{"compound": "MgY2GeO6", "space_group": "R-3", "method": "PBEsol", "polycrystalline shear modulus in the Voigt-Reuss-Hill approximation [GPa]": 63.09, "E_Hill [GPa]": 164.2, "elastic modulus C11 [GPa]": 280.1, "elastic modulus C12 [GPa]": 123.3, "elastic modulus C13 [GPa]": 52.00}
{"compound": "Ca2YO3", "space_group": "C2/m", "method": "HSE06", "DOS near EF (about ±0.4 eV) [states/eV per atom]": 0.163}